Calculated properties

HCO adsorbed on Ni-terminated δ-Ni$_{2}$Si(100) (axes b < a < c) precovered with 15.3 Si per nm², 1.05 nm² cell | rev-vdW-DF2 | shortest C-Si distance (adsorbate C, surface Si) 1.95 Å | shortest O-Si distance (adsorbate O, surface Si) 1.68 Å | C–H bond length in the adsorbate 1.11 Å | C–O bond length in the adsorbate 1.43 Å
In-site-doped In$_{2}$O$_{3}$ (Ia-3) with [Mo]/([Mo] + [In]) = 1.56% (4.8×10²⁰ cm⁻³), periodic array of neutral dopants, site beside 6 O, at the undoped r2SCAN lattice, site symmetry -3, no spin-orbit coupling | LAK on r²SCAN geometries (remark: not checked against measurements; another form is close in energy, and other methods may prefer it; dopant states pin the Fermi level, so the carrier count is an estimate) | net magnetisation per impurity atom 2.77 μ_B | local magnetic moment of Mo 2.32 μ_B | magnetic moment on the ligands of Mo 0.05 μ_B
fluorinated α-Al2O3(0001), with 10.2 F per nm², ligand transfer F* + AlCl3 → Cl* + AlFCl2, which hands Cl to a top Al atom (originally bonded to 2 O and 2 F), 1.37 nm² cell | r²SCAN+rVV10 (remark: the starting site has a lower form) | equilibrium length of the newly formed Cl-Al bond in the optimized product structure 2.06 Å
Ti2AlN (P63/mmc), Cl trapped at a vacancy of N, Cl next to 6 Ti | DFT-r2SCAN (remark: rough, from a coarse k-mesh) | V$_{rel}$ 10.1 Å^3
germanium monovacancy near the interface of HfO$_{2}$ with the (001) face of germanium, 3.2 Å into the Ge from interface 1, the upper (001) face of Ge against HfO2, at a site bonded to 4 Ge | DFT-HSE06 (remark: one site in one model; one charge is only metastable; includes a wider rearrangement of the stack; an unsure charge correction; this method missed its lab check) | (+3/+2) charge transition level above the a-HfO$_{2}$ VBM 1.83 eV | E$_{C}$ − E$_{t}$ (+3/+2, a-HfO$_{2}$) 3.72 eV | (+1/0) charge transition level above the Ge VBM 0.98 eV | E$_{CBM}$(Ge) − ε(+1/0) -0.31 eV | (+1/0) charge transition level above the a-HfO$_{2}$ VBM 2.83 eV | E$_{C}$ − E$_{t}$ (+1/0, a-HfO$_{2}$) 2.73 eV
the reaction Ru(tmm)(CO)3* → Ru(CO)3* + tmm* on Ru(10-15) precovered with 8.9 NH per nm², 1.69 nm² cell, tmm: trimethylenemethane | r²SCAN+rVV10//rev-vdW-DF2 (remark: the same calculation in rev-vdW-DF2 missed its lab check on clean surfaces' barriers; no saddle, as the path falls straight to the products; the top lies below the separated reactants or products) | E$_{max}$(proposed path) − E(adsorbed reactant) -0.08 eV | energy of the highest point on the proposed path relative to the gas-phase reactant -2.39 eV
anation of [ZnBr(H$_{2}$O)$_{5}$]⁺ by Br⁻ to form [ZnBr$_{2}$(H$_{2}$O)$_{2}$] + 3 H$_{2}$O in aqueous medium | LC-ωPBE-D3(BJ)/SMD//B3LYP-D4 with no outer waters (remark: the same calculation in ωB97M-V/SMD missed its lab check; the method's mean absolute error on like measurements is 10.4 log units) | common logarithm of the equilibrium binding constant at 25 °C 11.9
3R-molybdenum disulphide (R3m, no. 160), erbium substituting for molybdenum | DFT-HSE06 | closest erbium–sulfur distance, charge state -1 2.58 Å | off-centre displacement of the Er atom at charge -1 0.01 Å | closest erbium–sulfur distance, charge state -2 2.58 Å | off-centre displacement of the Er atom at charge -2 0.01 Å | closest erbium–sulfur distance, charge state -3 2.58 Å | off-centre displacement of the Er atom at charge -3 0.02 Å
non-crystalline In–Ga–Zn oxide with [In]:[Ga]:[Zn] = 1:4:1, O atom (bonded to 2 In, 1 Ga and 1 Zn; 2.81 Å from the defect) at an O vacancy holding one H (charge +1; as H on metal; the missing O was bonded to 2 Ga and 1 Zn; nearest metals Ga at 1.9 Å, Ga at 1.9 Å, Zn at 2.3 Å, Zn at 3.6 Å and Zn at 3.7 Å) | DFT-r2SCAN (remark: such values missed their lab check; a learned potential made the glass) | ¹⁷O C_Q 2.64 MHz | quadrupolar asymmetry parameter η$_{Q}$ 0.51
Ga vacancy near the pseudomorphic In$_{0.5}$Ga$_{0.5}$As/InP(001) interface, 8.1 Å into the In0.5Ga0.5As from interface 1, at a site bonded to 4 As | TASK (remark: one site in one model; a metastable level in HSE06; the defect moves or rebonds away from this site; a broken-symmetry spin state; the same calculation in HSE06 missed its lab check) | (0/-1) charge transition level above the VBM of In$_{0.5}$Ga$_{0.5}$As 0.22 eV
amorphous Ga-Zn mixed oxide with a molar Ga-to-Zn ratio of 1:5, O atom (bonded to 4 Zn at 1.88 to 2.05 Å), defect-free, quenched sample 5 | LAK on r²SCAN geometries (remark: such values missed their lab check; a learned potential made the glass) | ¹⁷O C_Q 2.68 MHz
am-Ga$_{2}$O$_{3}$, Ga atom (bonded to 4 O; 3.46 Å from the defect) at an O vacancy (charge 0; the missing O was bonded to 4 Ga; nearest metals Ga at 1.2 Å, Ga at 1.7 Å, Ga at 2.2 Å, Ga at 2.5 Å and Ga at 3.5 Å) | DFT-r2SCAN (remark: not checked against measurements; a learned potential made the glass; with the core hole its sign may differ) | initial-state gallium 1s core-electron binding energy minus its mean value in the film without defects 0.03 eV | initial-state gallium 1s core-electron binding energy minus that of the same atom without the defect -0.12 eV
Br-loss channel forming WCl$_{4}$⁻ in DEA to gaseous WCl$_{4}$Br | CCSD(T)//ωB97X-D3(BJ) (remark: not checked against measurements; some of this molecule's thresholds have a large triples correction) | thermochemical threshold at 0 K -0.15 eV
α-quartz SiO$_{2}$(10$\bar{1}$0) with 7.6 vicinal silanols per 100 Å², etch step (*O)3SiF + HF(g) + NH3(g) → (*O)2SiF2 + *OH + NH3(g) (HF breaking the Si-O back bond, with NH3 as the proton's relay), 1.31 nm² cell | rev-vdW-DF2//r²SCAN+rVV10 (remark: r2SCAN+rVV10 missed its lab check on barriers; a higher saddle may lie on the way; a proton is already shared or passed in the adsorbed state; the reference surface relaxed to a lower form) | forward barrier from the adsorbed state 1.89 eV
Lu-doped polar orthorhombic ZrO$_{2}$ (Pca2₁) with Lu on 6.25% of cation sites and charge-compensating vacancies on 1.56% of O sites, (111) film at 0% biaxial strain, one quasi-random Zr30Lu2O63 cell, lowest unconstrained path found for polarization reversal in 32 formula units | DFT (LDA) (remark: not checked against measurements) | ferroelectric switching energy barrier 23.6 meV per formula unit
product complex of the gas-phase ligand exchange BHCl2 + BH3 → BH2Cl + BH2Cl, singlet | PW6B95-D3(BJ)//ωB97X-D3(BJ) (remark: not checked against measurements) | enthalpy relative to the separated reactants at 298 K -105.1 kJ mol⁻¹
non-crystalline In–Ga–Zn oxide with [In]:[Ga]:[Zn] = 1:3:2, O atom (bonded to 2 Ga and 1 Zn at 1.85 to 1.94 Å), defect-free, quenched sample 6 | LAK on r²SCAN geometries (remark: such values missed their lab check; a learned potential made the glass; the sign means little, as η is near 1) | ¹⁷O C_Q 5.43 MHz
amorphous In-Zn oxide (In:Zn = 1:1), O atom (of a hydroxyl; neighbours Zn at 2.03 Å (which has 4 O), In at 2.22 Å (6 O), In at 2.41 Å (5 O); H at 0.980 Å; 0.98 Å from the defect) at interstitial H (charge +1; as a hydroxyl; nearest metals In at 2.4 Å, Zn at 2.4 Å, In at 2.7 Å, Zn at 2.7 Å and In at 2.7 Å), 1 eV broadening, energy scale calibrated to ZnO's measured peak | LAK with a full core hole on r²SCAN geometries (remark: such values missed their lab check; a learned potential made the glass) | E$_{onset}$ (O K-edge, σ = 0.25 Mb) 533.33 eV | normalized first moment of the O K-edge XAS spectrum over 528–548 eV 539.26 eV | energy position of peak 1 of 2 in the O K-edge X-ray absorption near-edge structure 535.6 eV | O K-edge absorption peak energy (2nd of 2 peaks) 539.8 eV
rhodium metal (Fm$\bar{3}$m, no. 225), indium as a solute on the (111) face, unreconstructed, with the B step (close-packed, with a triangular microfacet), on the vicinal (332) surface with terraces 12.3 Å wide, one In per 8.0 Å of step, relative to In in place of a top-layer Rh atom in the terrace's middle | DFT-PBEsol (remark: not checked against measurements) | site energy for substitution of a step-edge Rh atom -0.36 eV | site energy E$_{site}$ of an impurity substituting for an outermost-layer Rh atom at the bottom of the step 0.99 eV | relative energy of the step-bound adatom configuration (additional Rh atom taken at the bulk energy per atom) -0.08 eV | site energy of the solute adsorbed on the terrace, with a bulk reservoir for the extra rhodium atom 0.66 eV
InP (F-43m) with Sb on 3.12% of the P sites (6.1×10²⁰ cm⁻³), periodic array of neutral dopants, at the undoped r2SCAN+rVV10 lattice, no spin-orbit coupling | HSE06 on r²SCAN geometries (remark: not checked against measurements) | host-band free-carrier density normalised to the dopant density 0.00 | computed undoped host band gap 1.393 eV | computed lowest unoccupied minus highest occupied band energy in the doped supercell over the k-point set 1.355 eV
the second transition state in the aqueous cleavage of the Y-O bond of Y(OH)F(H2O)-OY(OH)2(H2O) (a cluster model of Y2O3) by HCl, 3 further explicit waters, etchant at 1 mol/L, its parts already together, a path on which the metal first binds the new group; at this point: Y-O breaks | B3LYP-D4/C-PCM | imag. freq. (abs. value) 124 cm-1
hafnium orthosilicate (I4$_{1}$/amd, no. 141), aluminum substituting for silicon paired with lanthanum substituting for hafnium, charge -1, spin 1/2, about C1 symmetry, nucleus: O with 1 Al at 1.69 Å, 1 Hf at 2.02 Å and 1 La at 2.35 Å, 2.47 Å from the atom with the most spin | DFT-HSE06 | ¹⁷O HFC principal value A$_{ii}$ (lowest in magnitude) 11.4 MHz | ¹⁷O HFC principal value A$_{ii}$ (second largest in magnitude) 11.7 MHz | ¹⁷O HFC principal value A$_{ii}$ (greatest in magnitude) -46.9 MHz | core spin-polarisation contribution to A$_{iso}$(¹⁷O) 16.4 MHz
amorphous In$_{2}$O$_{3}$ with an amorphous HfO$_{2}$ overlayer, added S atom (bonded to 1 O at 1.64 Å, 1 In at 2.69 Å and 2 Hf at 2.71 to 2.74 Å; 2.6 Å into the amorphous HfO2 from the interface) at an O vacancy with added S (charge +2; 2.6 Å into the amorphous HfO2 from the interface) in a stack | DFT-HSE06 (remark: one small model of the interface; includes a wider rearrangement of the stack) | ground-state IAO charge of S 0.18 e
(111) face of bare aluminum, ordered monolayer of C6H6O (R-OH → RO* + ½ H2, R = phenyl), 3.63 molecules per nm², 1 per cell | rev-vdW-DF2 (remark: this kind of calculation missed its lab check; such changes were mostly too negative; a thicker slab binds a little more weakly) | WF shift vs. uncoated substrate 0.43 eV
wurtzite GaN (P63mc), Ca on Ga's site next to P on N's site, net spin 0 μB at charge +1 and 1 μB at charge 0, in a metastable form at charge +1 | HISS + one-dimensional multiphonon theory with HSE06 coupling (remark: it has rearranged away from the named sites; a lower electronic state was found; one vibration describes it poorly; other routes probably dominate; such values missed their lab check badly, and real capture can be far faster) | hole capture cross-section σ$_{p}$ at 300 K via direct multiphonon emission, defect charge q = 0 before capture 1.9e-22 cm²
antipolar o-ZrO$_{2}$ (Pbca) with 6.25% Nd cation substitution compensated by 1.56% vacancies on the O sublattice, clamped to the polar phase's (111) plane at 0% biaxial strain, in its own lowest orientation, one quasi-random Zr30Nd2O63 cell | r²SCAN+rVV10 | cell volume per cation 34.23 Å^3 | mean of the two in-plane normal stresses (positive in tension) 0.2 GPa
Co_i in amorphous Ta$_{2}$O$_{5}$, charge 0, mean over cells | r²SCAN+rVV10 on r²SCAN geometries (remark: not checked against measurements; a learned potential made the glass; charge or spin leaves the guest in some cells; an electronic state is unsure) | migration barrier over 10 Å from the lowest-energy site 0.89 eV
TS of the protolysis W(OH)2Br3(g) + H2O(g) → W(OH)3Br2(g) + HBr(g), doublet reaction channel | ωB97X-D3(BJ) | d(W–Br) of the breaking bond 2.80 Å | Mayer bond order of the breaking W–Br bond 0.41 | d(H–O) of the breaking bond 1.43 Å | Mayer bond order of the breaking H–O bond 0.20 | interatomic distance R(W-O) of the incipient bond 1.98 Å | Mayer bond order of the forming W-O bond 0.85
3C-silicon carbide, silver substituting for silicon, net spin 3 μB at charge 0 and 2 μB at charge -1 | HISS (remark: the spin is unsure; this method missed its lab check) | trap level E$_{t}$ − E$_{v}$ (0/−1) 1.91 eV | trap depth E$_{c}$ − E$_{t}$ (0/−1) 0.84 eV
lone Ni adatom at a step of V(110) whose edge runs along a close-packed row | transition-state theory on RPBE with PBEsol's prefactor (remark: the same calculation in r2SCAN+rVV10 missed its lab check on barriers; the adatom is metastable, as it's lower once it enters or rearranges the surface) | single-path hop rate of a step-attached adatom along the step foot at 25 °C 8.2e+06 s⁻¹ | single-path hop rate of a step-attached adatom along the step foot at 100 °C 1.1e+08 s⁻¹ | single-path hop rate of a step-attached adatom along the step foot at 250 °C 1.9e+09 s⁻¹ | single-path hop rate of a step-attached adatom along the step foot at 400 °C 9.6e+09 s⁻¹
amorphous Si$_{40}$O$_{70}$ cell representing SiOₓ at x = 1.75, reaction Si-O + HCl → Si-Cl + H-O of one molecule with one Si-O bond, at the bond with the lowest transition state found | PBE0-D3(BJ) on r²SCAN+rVV10 geometries (remark: barely checked against measurements; the glass is a bond-switching model; probably about 0.2 eV too low, to judge by coupled cluster on molecules) | E$_{a}$ (from the molecule's lowest state next to the bond) 0.58 eV
bare m-ZrO$_{2}$(001) surface, ordered monolayer of the phosphonic acid C4H11O3P (R-PO(OH)2 → RPO3H* + H*, R = butyl, H* on a surface anion) | optB88-vdW on rev-vdW-DF2 geometries (remark: not checked against measurements; the surface may rebuild to a lower form; a small difference, which magnifies errors; at one density or more, protons moved, so the layer isn't quite the equation's product; at one density or more, includes a rearrangement of the surface) | differential reaction energy per molecule from 2.48 to 3.73 molecules/nm² (negative = favorable) -3.1 eV